r²SCAN+rVV10 predicts that Pd₃SnTe in No. 59 has a width of the energy range where the principal components of Re ε differ in sign of 0.00 eV and an avg. Im ε_inter for λ from 800 to 2500 nm of 40. r2SCAN meta-GGA gives Sc₄RhPdCu₂ in No. 166 a width of the energy range where the principal components of Re ε differ in sign of 0.00 eV and an avg. Im ε_inter for λ from 800 to 2500 nm of 20. r2SCAN meta-GGA predicts that Ca₄Ag₃Zn in No. 25 has a width of the energy range where the principal components of Re ε differ in sign of 0.00 eV and an avg. Im ε_inter for λ from 800 to 2500 nm of 32. r2SCAN meta-GGA predicts that Ni₂TeSe in No. 8 has a width of the energy range where the principal components of Re ε differ in sign of 0.00 eV and an avg. Im ε_inter for λ from 800 to 2500 nm of 42. r²SCAN+rVV10 gives Rb3Ag2CaCl9 in P-3m1 a width of the energy range where the principal components of Re ε differ in sign of 0.12 eV and an avg. Im ε_inter for λ from 800 to 2500 nm of 7.9. r2SCAN meta-GGA gives CaCu9Ag2 in R-3m a width of the energy range where the principal components of Re ε differ in sign of 0.00 eV and an avg. Im ε_inter for λ from 800 to 2500 nm of 44. r2SCAN meta-GGA gives Ca₆Au₅P in No. 71 a width of the energy range where the principal components of Re ε differ in sign of 0.00 eV and an avg. Im ε_inter for λ from 800 to 2500 nm of 26. r2SCAN meta-GGA predicts that TbRe₂SiC in No. 63 has a width of the energy range where the principal components of Re ε differ in sign of 0.00 eV and an avg. Im ε_inter for λ from 800 to 2500 nm of 41. r2SCAN meta-GGA gives eta-Hf₃N₂ in No. 166 a width of the energy range where the principal components of Re ε differ in sign of 0.00 eV and an avg. Im ε_inter for λ from 800 to 2500 nm of 28. r2SCAN meta-GGA gives La₂YIn in No. 123 a width of the energy range where the principal components of Re ε differ in sign of 0.00 eV and an avg. Im ε_inter for λ from 800 to 2500 nm of 44. r2SCAN meta-GGA predicts that Au₄Zn₅Al in No. 12 has a width of the energy range where the principal components of Re ε differ in sign of 0.00 eV and an avg. Im ε_inter for λ from 800 to 2500 nm of 51. r2SCAN meta-GGA predicts that ScMgPt₅Si₂ in No. 123 has a width of the energy range where the principal components of Re ε differ in sign of 0.00 eV and an avg. Im ε_inter for λ from 800 to 2500 nm of 49.